Simulation summary

Calculations on wurtzite ZnS with Cd on 50% of the cation sites (stress-free, one quasi-random Zn24Cd24S48 cell, single domain) with HSE06 (remark: not checked against measurements) yield a piezoelectric stress constant e33 of 0.29 C m⁻², a piezoelectric stress constant e31 of -0.17 C m⁻², a piezoelectric stress constant e15 of -0.14 C m⁻² and an effective piezoelectric stress coefficient e31,f of a clamped film of -0.29 C m⁻². With LDA, we obtain for ZnO (wurtzite), Ga content 12.5% of cation sites, compensating cation vacancies 6.25% of cation sites (σ = 0, monodomain, single SQS configuration, Zn₃₉Ga₆O₄₈) (remark: not checked against measurements) a piezoelectric stress constant e33 of 1.35 C m⁻², a piezoelectric stress constant e31 of -0.52 C m⁻², a piezoelectric stress constant e15 of -0.46 C m⁻² and an effective piezoelectric stress coefficient e31,f of a clamped film of -1.21 C m⁻². Calculations on Pca2₁ ZrO₂ with Y on 6.25% and V on 6.25% of the cation sites (fully relaxed (zero stress), one Zr₂₈Y₂V₂O₆₄ SQS realization, single ferroelectric domain, Voigt axes 1 ∥ long lattice vector and 3 ∥ P counted from fluorite) with r2SCAN+rVV10 (remark: not checked against measurements; functionals disagree widely) yield a piezoelectric stress constant e33 of -2.98 C m⁻². Calculations on polar orthorhombic (Pca21) HfO2 with La on 6.25% of the cation sites and V on 6.25% of the cation sites (stress-free, one quasi-random Hf28La2V2O64 cell, single domain, axis 1 the long one and 3 along the polarization as counted from fluorite) with HSE06 (remark: not checked against measurements; functionals disagree widely) yield a piezoelectric stress constant e33 of -0.76 C m⁻². With LDA, we obtain for beryllium- and hafnium-codoped wurtzite GaN, with 4.17% and 4.17% of cation sites occupied, respectively (σ = 0, monodomain, single SQS configuration, Ga₄₄Be₂Hf₂N₄₈) (remark: not checked against measurements) a piezoelectric stress constant e33 of 0.87 C m⁻², a piezoelectric stress constant e31 of -0.45 C m⁻², a piezoelectric stress constant e15 of -0.30 C m⁻² and an effective piezoelectric stress coefficient e31,f of a clamped film of -0.69 C m⁻². With LDA, we obtain for Pca2₁ Hf₀.₅Zr₀.₅O₂ with Sr on 6.25% and W on 6.25% of the cation sites (fully relaxed (zero stress), one Hf₁₄Zr₁₄Sr₂W₂O₆₄ SQS realization, single ferroelectric domain, Voigt axes 1 ∥ long lattice vector and 3 ∥ P counted from fluorite) (remark: not checked against measurements) a piezoelectric stress constant e33 of -1.75 C m⁻², a piezoelectric stress constant e31 of -1.50 C m⁻², a piezoelectric stress constant e32 of -1.50 C m⁻², a piezoelectric stress constant e15 of -0.15 C m⁻² and a piezoelectric stress constant e24 of 0.79 C m⁻². With PBEsol, we obtain for polar orthorhombic Hf₀.₅Zr₀.₅O₂ (space group Pca2_1) with 3.12% of the cations replaced by Sc and 1.56% of the anions replaced by F (fully relaxed (zero stress), one Zr₁₆Hf₁₅ScO₆₃F SQS realization, single ferroelectric domain, Voigt axes 1 ∥ long lattice vector and 3 ∥ P counted from fluorite) (remark: not checked against measurements) a piezoelectric stress constant e33 of -1.38 C m⁻², a piezoelectric stress constant e31 of -1.52 C m⁻², a piezoelectric stress constant e32 of -1.56 C m⁻², a piezoelectric stress constant e15 of -0.25 C m⁻² and a piezoelectric stress constant e24 of 0.70 C m⁻². Calculations on polar orthorhombic ZrO₂ (space group Pca2_1) with 3.12% of the cations replaced by Al and 1.56% of the anions replaced by H (fully relaxed (zero stress), one Zr₃₁AlO₆₃H SQS realization, single ferroelectric domain, Voigt axes 1 ∥ long lattice vector and 3 ∥ P counted from fluorite) with r2SCAN (remark: not checked against measurements) yield a piezoelectric stress constant e33 of -1.65 C m⁻², a piezoelectric stress constant e31 of -2.00 C m⁻², a piezoelectric stress constant e32 of -1.90 C m⁻², a piezoelectric stress constant e15 of -0.33 C m⁻² and a piezoelectric stress constant e24 of 0.75 C m⁻². Calculations on sodium- and boron-codoped wurtzite ZnO, with 8.33% and 8.33% of cation sites occupied, respectively (σ = 0, monodomain, single SQS configuration, Zn₄₀Na₄B₄O₄₈) with PBEsol (remark: not checked against measurements) yield a piezoelectric stress constant e33 of 1.34 C m⁻², a piezoelectric stress constant e31 of -0.45 C m⁻², a piezoelectric stress constant e15 of -0.44 C m⁻² and an effective piezoelectric stress coefficient e31,f of a clamped film of -1.12 C m⁻². Calculations on Pca2₁ ZrO₂ with Ba on 3.12% and W on 3.12% of the cation sites (fully relaxed (zero stress), one Zr₃₀BaWO₆₄ SQS realization, single ferroelectric domain, Voigt axes 1 ∥ long lattice vector and 3 ∥ P counted from fluorite) with r2SCAN+rVV10 (remark: not checked against measurements) yield a piezoelectric stress constant e33 of -2.11 C m⁻², a piezoelectric stress constant e31 of -2.64 C m⁻², a piezoelectric stress constant e32 of -1.99 C m⁻², a piezoelectric stress constant e15 of -0.32 C m⁻² and a piezoelectric stress constant e24 of 0.82 C m⁻². Calculations on polar orthorhombic Hf₀.₅Zr₀.₅O₂ (space group Pca2_1) with 6.25% of the cations replaced by Y and 3.12% of the anions replaced by Cl (fully relaxed (zero stress), one Hf₁₅Zr₁₅Y₂O₆₂Cl₂ SQS realization, single ferroelectric domain, Voigt axes 1 ∥ long lattice vector and 3 ∥ P counted from fluorite) with PBEsol (remark: not checked against measurements) yield a piezoelectric stress constant e33 of -1.55 C m⁻², a piezoelectric stress constant e31 of -1.57 C m⁻², a piezoelectric stress constant e32 of -1.66 C m⁻², a piezoelectric stress constant e15 of -0.23 C m⁻² and a piezoelectric stress constant e24 of 0.62 C m⁻².